Simulation summary

When the reaction Ru(C2H5)Cp(CO)2* + O* → Ru(C2H5)Cp(CO)* + CO2* on Ru(10-15) is calculated with harmonic transition-state theory on RPBE//rev-vdW-DF2 (remark: an adsorbate's ring lies on the surface, and has nearly left its metal; a lower path, on which other bonds change too, may exist; a much lower path may exist), the log10 of the backward rate constant in s⁻¹ (300 °C, per site at unit coverages) is -12.2.

When the reaction SiI2CH3* → SiICH3* + I* on Si-terminated ZrSi2(021) (axes c < a < b) is calculated with optB88-vdW//rev-vdW-DF2 (remark: the same calculation in rev-vdW-DF2 missed its lab check), the activation barrier from the adsorbed reactant is 0.31 eV.

When B at the fcc Cu Σ13(320)[001] STGB (interstitial site, solute coverage 1.45 atoms/nm²) is calculated with r2SCAN + Landauer transport (remark: this method missed its lab check on pure metals' clean boundaries; may not be converged), the specific resistance added to the clean boundary's is 0.059 fΩ m², the specific resistance is 0.177 fΩ m², the mean electron reflection probability is 17.1 % and the Landauer conductance per area is 0.9664 ×10¹⁵ S/m².

We ran ωB97X-D3(BJ) on the gas-phase oxidative addition Ir(C2H4)Cp + CH4 → IrH(C2H4)(CH3)Cp and found that its reaction entropy at 298 K and 1 bar is -148.3 J/(mol K) and its zero-point contribution to the reaction enthalpy is 10.1 kJ/mol.

When the reaction O-H* + BCl3 + NMe3 → O-BCl2* + NMe3·HCl (first ligand exchange) on α-cristobalite SiO2(101) surface with 4.9 single silanol groups/nm² (1.63 nm² surface cell) is calculated with HSE06-D3(BJ)//r2SCAN+rVV10 (remark: r2SCAN+rVV10 missed its lab check on barriers; a higher saddle may lie on the way; other bonds change too), the activation barrier (from the adsorbed state) is 0.85 eV, the transition-state energy (relative to the separated reactants) is -1.29 eV, the reverse barrier (from an intermediate) is 1.62 eV and the overall barrier (largest rise from any state to a later one, desorption included) is 1.53 eV.

We ran DD-r2SCAN on N on Si's site next to interstitial Ni in diamond cubic Si in Fd-3m (net spin 1 μB at charge 0 and 0 μB at charge -1) and found that its transition level above valence band (0/-1) is 0.49 eV and its transition level below conduction band (0/-1) is 0.66 eV.

We ran ωB97M-V//ωB97X-D3(BJ) on the gas-phase dissociation MnCp(CO)2(CNMe)⁺ → MnCp(CO)2⁺ + CNMe (CNMe: methyl isocyanide) (remark: not checked against measurements; far from the other functionals; the double hybrid and the other functionals disagree; a ground state's spin is unsure) and found that its dissociation energy at 0 K is 1.97 eV.

We ran ωB97M-V//ωB97X-D3(BJ) on the gas-phase protolysis Si(CH3)4 + CH3C(O)OH → Si(CH3)3(OC(CH3)(O)) + CH4 (remark: this method missed its lab check on activation energies) and found that its activation enthalpy at 298 K (from separated reactants, singlet path) is 164.2 kJ/mol.

We ran DFT (r2SCAN) on a Sb_{C} center in titanium aluminum carbide (Ti2AlC) in P6_3/mmc (remark: not checked against measurements) and found that its solution energy (against bulk Sb and diamond) is 6.79 eV.

When an O atom (neighbours In at 2.02 Å (which has 5 O), In at 2.11 Å (6 O), In at 2.15 Å (6 O)) in a-In–Ga–Zn–O with cation ratio In:Ga:Zn = 2:2:1 (no defects, quench #8, broadening = 1 eV, energy calibrated to expt. ZnO peak) is calculated with r2SCAN with half a core hole (remark: such values missed their lab check; a learned potential made the glass), the onset of the O K-edge absorption (where the cross-section reaches 0.25 Mb) is 530.90 eV, the centroid of the O K-edge absorption (over 528 to 548 eV) is 538.15 eV, the peak energy of the O K-edge absorption (1st of 3 peaks) is 533.5 eV, the peak energy of the O K-edge absorption (2nd of 3 peaks) is 537.7 eV and the peak energy of the O K-edge absorption (3rd of 3 peaks) is 543.9 eV.

We ran ωB97X-D3(BJ) on the transition state of the gas-phase protolysis MoCl3I + HI → MoCl2I2 + HCl (triplet path) and found that its Mo-Cl distance (breaking bond) is 2.44 Å, its Mo-Cl Mayer bond order (breaking bond) is 0.63, its H-I distance (breaking bond) is 2.19 Å, its H-I Mayer bond order (breaking bond) is 0.25, its Mo-I distance (forming bond) is 2.74 Å and its Mo-I Mayer bond order (forming bond) is 0.83.

We ran r2SCAN with semicore states on an O atom (bonded to 3 In and 1 Zn at 2.10 to 2.24 Å) in a-In–Ga–Zn–O with cation ratio In:Ga:Zn = 3:1:1 (defect-free, melt-quenched sample 5) (remark: such values missed their lab check; a learned potential made the glass) and found that its quadrupole coupling C_Q of ¹⁷O is -1.88 MHz.